Computed values

| crystal | symmetry | case | method | result |
|---|---|---|---|---|
| tetragonal BaPtAl intermetallic | P4/nmm, No. 129 | - | r²SCAN+rVV10 | net magnetic moment 0.00 μB per atom |
| tetragonal zirconium mercury hydride Zr₃Hg₂H₅(001) surface | P4/nmm, No. 129 | - | r²SCAN+rVV10 | work function 4.30 eV |
| tetragonal erbium platinum silicide ErPt₂Si₂(100) surface | I4/mmm, No. 139 | - | r²SCAN | surface energy 1.38 J/m² |
| orthorhombic lutetium hafnium oxide Lu₂HfO₅ | Imm2, No. 44 | - | r²SCAN, of the electrons alone, at long wavelengths | refractive index 2.017; birefringence 0.009 |
| half-Heusler YPdSb(110) surface | - | - | r²SCAN+rVV10 | surface energy 1.44 J/m² |
| rhombohedral titanium gallium carbide Ti₄Ga₂C₃ | R3̄m, No. 166 | - | r²SCAN | net magnetic moment 0.00 μB per atom |
| hexagonal Al₃BC₃ | P6₃/mmc, No. 194 | gap: HSE06, wavelength: 589, thickness: 500 | r²SCAN with independent particles and HSE06's gap, at 589 nm | refractive index at 589 nm, if that lies below the direct gap 2.53; birefringence at 589 nm, if that lies below the direct gap 0.569 |
| tetragonal Ta₅Si₃(101) surface | - | - | r²SCAN+rVV10 | surface energy 2.63 J/m² |
| CsLi3O2 | C2/m | - | r²SCAN | formation energy -1.68 eV per atom |
| NaGaO2 | R-3m | - | GGA-PBEsol | net magnetic moment 0.00 μB per atom |
| cubic iridium aluminum silicide Ir₂AlSi(110) surface | Fm3̄m, No. 225 | - | r²SCAN | work function 4.83 eV |
| tetragonal Ca₂Ni₆In intermetallic | I4₁/amd, No. 141 | - | r²SCAN | largest atomic moment 0.22 μB; magnetisation 0.09 T; size of the spin polarisation at Fermi level 31 %; lead of parallel spins over the best other order 2 meV per magnetic atom |